First-principles data

Task: estimate the r2SCAN result for a Zn atom (bonded to 4 O; 3.02 Å from the defect) at interstitial H (charge -1; as H on metal; nearest metals Zn at 1.7 Å, Zn at 2.0 Å, Zn at 2.2 Å, Zn at 3.0 Å and Ga at 3.2 Å) in a-Ga-Zn-O (cation ratio Ga:Zn = 1:5) (remark: such values missed their lab check; a learned potential made the glass; usually not the lowest form at this charge).
Answer: quadrupole coupling C_Q of ⁶⁷Zn 22.7 MHz and field-gradient asymmetry η 0.35

Q: What does optB88-vdW//r²SCAN+rVV10 give for the reaction APTES → C9H22NO3Si* + H* (by N-H scission; APTES = (3-aminopropyl)triethoxysilane) on amorphous Al2O3 with 7.2×10¹⁴ OH/cm² (1.11 nm² cell) (remark: not checked against measurements; one patch of a glass that a learned potential made; the slab has a lower form)?
A: The reaction energy (from the separated reactants to the adsorbed products) is -1.26 eV.

Task: estimate the HSE06 on r²SCAN+rVV10 geometries result for a free-standing (100) slab of monoclinic (P21/c) ZrO2 with 6 cation layers (with 3 H2O taken up on each face per 28 Å² cell) (remark: the same calculation in r2SCAN+rVV10 missed its lab check).
Answer: surface energy (mean of both faces, relative to the crystal and free H2O at 0 K) -0.25 J/m² and energy change from the bare film (per H2O taken up, negative if favorable) -1.080 eV

Task: estimate the PBEsol result for BaPd in Cmcm (r2SCAN structure, axes a < c < b).
Answer: ballistic conductance per area (across the (111) plane) 0.109 ×10¹⁵ S/m²

Task: estimate the optB88-vdW//rev-vdW-DF2 result for CH3N(CH2)CH2C(CH3)(O)O on Cu(111) (remark: the same calculation in rev-vdW-DF2 missed its lab check).
Answer: formation energy (against CH4(g), NH3(g), H2O(g) and H2(g)) 5.38 eV

Task: estimate the B2GP-PLYP-D3(BJ)//ωB97X-D3(BJ) result for the gas-phase DEA reaction SbH2F + e⁻ → SbH2⁻ + F (remark: not checked against measurements).
Answer: thermochemical threshold energy at 0 K 3.05 eV

Task: estimate the optB88-vdW//rev-vdW-DF2 result for the reaction Rh(Me-amd)* → Rh(CH3NC(CH2)NCH3)* + H* on Si-terminated MnP-type RhSi(011) (axes b < a < c) (Me-amd: N,N'-dimethylacetamidinate) (remark: this method puts whole depositions too far uphill).
Answer: reaction energy (each species adsorbed separately) 0.20 eV

Task: estimate the DD-r²SCAN + one-dimensional multiphonon theory with HSE06 coupling result for the point defect V_N in GaN (net spin 0 μB at charge +3 and 1 μB at charge +2) (remark: one charge is never the lowest (negative U); other routes probably dominate; the repulsion is overstated; depends on where the coupling is taken; such values missed their lab check badly, and real capture can be far faster).
Answer: direct multiphonon capture cross-section at 300 K (hole capture at charge +2) 2e-21 cm²

Q: What does r²SCAN+rVV10//rev-vdW-DF2 give for gaseous ZnC5H13NO in the saturated vapor over solid Zn4(dmae)4(Me)4 (molecular crystal, space group P42/n, 2 formula units per primitive cell) (remark: the same calculation in rev-vdW-DF2 missed its lab check on differences between like compounds; melting and decomposition are ignored)?
A: The mole fraction (at the temperature where the vapor pressure is 1 Torr) is 0.47.

Task: estimate the r²SCAN+rVV10 result for Si(nPr)(OMe)3 adsorbed on W(110), with half a layer of O in threefold hollows (2×1) (coverage 0.59 per nm², intact).
Answer: shortest bond from adsorbate O to surface W 2.39 Å, largest change in Si-O bond length on adsorption 0.046 Å and largest change in C-O bond length on adsorption 0.041 Å

Task: estimate the rev-vdW-DF2 result for monolayer PtSe2 on a polar monolayer of α-In2Se3-type Ga2Se3 (1×1 on 1×1 cells, the polar layer strained to fit, the polar layer's dipole towards PtSe2, which lies on its fourfold side) (remark: not checked against measurements).
Answer: interlayer binding energy 18.10 meV/Å², interlayer spacing between the facing atomic planes 3.020 Å and electrostatic potential step (vacuum above minus below) 0.890 V

Q: What does r²SCAN+rVV10 give for a capacitor at V = 0 (film: wurtzite GaN (0001), both electrodes: ZrN (111) with Zr termination) (8 cation planes thick, rock-salt ZrN strained to fit the film, abrupt single-domain model) (remark: not checked against measurements)?
A: The lower principal strain of the electrode to fit the film (positive if tensile) is -1.7 % and the higher principal strain of the electrode to fit the film (positive if tensile) is -1.7 %.

Task: estimate the B3LYP-D4/C-PCM with no outer waters result for VOF4²⁻ (aq) (distorted square pyramidal, doublet).
Answer: zero-point energy 27.1 kJ/mol and coordination number of V 5

Q: What does PBEsol ΔSCF on r²SCAN+rVV10 geometries give for a C atom (in C2H5; bonded to 3 H and C) of reacted ZnEt2 (split into C2H5Zn (on Mo) and C2H5 (on Mo)) on O-covered Mo(110) (0.50 ML, threefold sites, 2×1) (coverage 0.89 per nm²) (remark: not checked against measurements; other products may be lower)?
A: The core-level C 1s binding-energy shift (relative to C bonded to 3 H and C in gaseous ZnEt2, after adding the adsorbate-free surface's work function) is -1.13 eV.

Task: estimate the dielectric-dependent range-separated hybrid r²SCAN result for Cr on W's site beside an adatom of H in free-standing monolayer 2H-WSe2.
Answer: most stable charge with Fermi level in mid gap 0.00 e, highest stable charge 1 e and lowest stable charge -1 e

Q: What does r²SCAN+rVV10//rev-vdW-DF2 give for Nb5N6 in P63/mcm (remark: not checked against measurements)?
A: The harmonic free energy of formation at 200 °C (from solid Nb and N2 gas at 1 bar) is -1.096 eV/atom, the harmonic free energy of formation at 300 °C (from solid Nb and N2 gas at 1 bar) is -1.042 eV/atom and the harmonic free energy of formation at 400 °C (from solid Nb and N2 gas at 1 bar) is -0.989 eV/atom.

Task: estimate the r²SCAN+rVV10 result for the etch step (*O)SiF3 + H2(g) → *OH + SiHF3(g) (H2 breaking the last Si-O back bond; once the site has reacted with 2 HF) on amorphous SiO2 with a surface OH concentration of 4.1 × 10¹⁴ cm⁻² (at the Si that starts bonded to F at 1.56, F at 1.57, F at 1.57 and O at 1.60 Å, whose 1.60 Å bond breaks, 1.45 nm² cell) (remark: one patch of a glass that a learned potential made; one site of one small amorphous model; the surface is metastable, as it has a lower form).
Answer: zero-point correction to the activation barrier (from the adsorbed state) 0.08 eV, zero-point correction to the transition-state energy (relative to the separated reactants) 0.12 eV, zero-point correction to the adsorption energy before reaction 0.03 eV and zero-point correction to the reaction energy (from the separated reactants to the separated products) 0.20 eV

Q: What does CCSD(T)//ωB97X-D3(BJ) give for the gas-phase dissociative ionization e⁻ + 4-NCC6H4NH2 → C7H4N⁺ (SMILES N#Cc1cc[c]cc1) + NH2 + 2 e⁻ (parent molecule: 4-aminobenzonitrile)?
A: The thermochemical threshold energy at 0 K is 13.37 eV.

Q: What does optB88-vdW//rev-vdW-DF2 give for CH2C(C)CH2_ads → CH2CC_ads + CH2_ads on Mo2N(001) (β phase, Mo/N surface termination) (remark: not checked against measurements; the program warned about an electronic state)?
A: The reaction energy (each species adsorbed separately) is 0.38 eV.

Task: estimate the r²SCAN+rVV10 result for the 4-cation-layer free-standing (0001) slab of hexagonal wurtzite ZnO (P63mc) (2×2 cell, with 1 × (O²⁻ added on the positive face and O²⁻ taken off on the negative face) per 36 Å² cell) (remark: not checked against measurements).
Answer: effective coordination number in cation layer 1 (counted from the polarization's positive face) 3.7, effective coordination number in cation layer 2 (counted from the polarization's positive face) 4.0, effective coordination number in cation layer 3 (counted from the polarization's positive face) 4.0 and effective coordination number in cation layer 4 (counted from the polarization's positive face) 3.2

Q: What does ωB97M-V//ωB97X-D3(BJ) give for the EI fragmentation InCl3(OH2) + e⁻ → [H2O]⁺ + InCl3 + 2e⁻ (gas phase) (remark: not checked against measurements)?
A: The thermochemical threshold energy at 0 K is 13.29 eV.

Q: What does LAK on r²SCAN geometries give for an In atom (neighbours O at 2.10, 2.13, 2.14, 2.15 and 2.18 Å; nearest metal Ga at 2.98 Å; 7.6 Å from the defect) at an O vacancy holding one H (charge 0; as H on metal; the missing O was bonded to 1 In, 1 Ga and 2 Zn; nearest metals Zn at 1.7 Å, Zn at 1.9 Å, Ga at 2.2 Å, In at 2.4 Å and Ga at 3.5 Å) in amorphous multicomponent oxide with In, Ga and Zn cations in a mole ratio of 1:4:1 (remark: not checked against measurements; a learned potential made the glass; the isotropic part lacks core polarization; this form is never the stable one in HSE06)?
A: The isotropic ¹¹⁵In hyperfine coupling is 65.4 MHz, the principal ¹¹⁵In hyperfine value (smallest in size) is 62.5 MHz, the principal ¹¹⁵In hyperfine value (middle in size) is 63.4 MHz and the principal ¹¹⁵In hyperfine value (largest in size) is 70.3 MHz.

Task: estimate the HSE06 result for F_O in amorphous In-Ga-Zn-O (In:Ga:Zn = 5:1:3) (mean over 3 sites with 2 In + 2 Zn around the replaced O) (remark: a learned potential made the glass; not checked against measurements; some sites trap no further electrons; some of its traps are shallow in r2SCAN, and may ionise in a larger cell).
Answer: transition level below conduction band (+1/-1) -1.26 eV

Q: What does HSE06-D3(BJ)//r²SCAN+rVV10 with a CCSD(T) cluster correction give for the reaction N-SiH3* + NH2 → N-SiH2* + NH3 (hydrogen abstraction by a radical; following N-H* + SiH3(NiPr2) → N-SiH3* + HNiPr2; the grafted Si is bonded to one NH of the surface) on (0001) surface of β-Si3N4 covered with NH2 (6.0 nm⁻²) and NH (6.0 nm⁻²) (1.50 nm² cell) (remark: not checked against measurements)?
A: The reaction energy (from the separated reactants to the separated products) is -0.82 eV, the reaction energy (from the separated reactants to the adsorbed products, before desorption) is -0.99 eV and the desorption energy of the gaseous product is 0.16 eV.

Q: What does ωB97M(2)//PBE0-D3(BJ) give for the gas-phase reaction GeMeF3 → GeMeF2 + F?
A: The bond dissociation enthalpy at 298 K is 541.2 kJ/mol.

Q: What does PBE0-D3(BJ)/SMD//B3LYP-D4 give for Si-O bond breaking by H3PO4 in the water-solvated Si(CH3)2(OH)-OSi(OH)3 cluster model of a low-permittivity organosilicate (3 further explicit waters, etchant at 1 mol/L, direct path with no adduct) (remark: this method missed its lab check)?
A: The Gibbs energy barrier at 25 °C (largest rise from the reactants or any minimum reached first) is 97.2 kJ/mol and the log10 of the Eyring rate per bond in s⁻¹ (25 °C, 1 mol/L of etchant) is -4.2.

Q: What does r²SCAN+rVV10 give for monoclinic (P21/c) HfO2 with Dy on 12.5% of the cation sites and compensating vacancies on 3.12% of the O sites (stress-free, one quasi-random Hf28Dy4O62 cell)?
A: The effective coordination number of Dy is 6.6, the mean bond length of Dy is 2.284 Å, the effective coordination number of Hf is 6.5, the mean bond length of Hf is 2.120 Å, the effective coordination number of O is 3.4 and the mean bond length of O is 2.134 Å.

Q: What does transition-state theory on rev-vdW-DF2//r²SCAN+rVV10 (no better than guessing on published processes) give for the initial uptake of (cyclopentadienyl)tris(dimethylamido)hafnium with no inhibitor on amorphous WO3 with 4.1 OH per nm² (a model of tungsten's native oxide) versus amorphous SiO2 with 4.1 OH per nm² (precursor at 10 Pa) (remark: this method missed its lab check on sticking probabilities; first steps on ideal surfaces, not a film's selectivity; one patch of a glass that a learned potential made; the slab has a lower form; this approach missed its lab check on selectivity; uptake on oxidised W may be too high)?
A: The log10 of the uptake rate on oxidised W over that on SiO2 (150 °C) is 0.0, the log10 of the uptake rate on oxidised W over that on SiO2 (250 °C) is 0.0 and the log10 of the uptake rate on oxidised W over that on SiO2 (350 °C) is 0.0.

Task: estimate the HISS result for Ga on P's site in zinc-blende InP in F-43m (net spin 1 μB at charge -1 and 0 μB at charge -2).
Answer: mass-weighted displacement ΔQ between the charge states (-1/-2) 2.86 amu^½ Å and largest displacement of an atom between the charge states (-1/-2) 0.12 Å

Task: estimate the PBEsol on r²SCAN geometries result for lanthanum interstitial in hydrogenated silicon nitride glass (SiN:H), 20 at.% hydrogen (charge +3, Fermi level at mid-gap, mean over cells' lowest sites) (remark: not checked against measurements; the glass is a bond-switching model; the guest binds to a flaw of the glass in some cells).
Answer: solution energy (against bulk La) -0.47 eV and solution energy (against a free La atom) -5.21 eV

Task: estimate the r2SCAN result for a nearest-neighbor N_O–N_O pair in InGaZnO4 in P2/m (Ga and Zn ordered in rows, charge -1, C1 symmetry, local vibrational mode: the 2nd highest of 2) (remark: its lab check passed, but had no case like this; may lie within the host's longitudinal optical band).
Answer: harmonic wavenumber 709 cm-1

Q: What does rev-vdW-DF2 give for detachment of C2H5 from surface-bound Al(C2H5), with both C2H5 and Al staying adsorbed, on Al/Ni-terminated NiAl(110)?
A: The Al-C distance in the transition state (breaking bond) is 3.06 Å, the magnitude of the transition state's imaginary frequency (rigid slab) is 33 cm-1, the net Bader charge on the adsorbate in the transition state is 0.05 e and the zero-point correction to the forward barrier is -0.05 eV.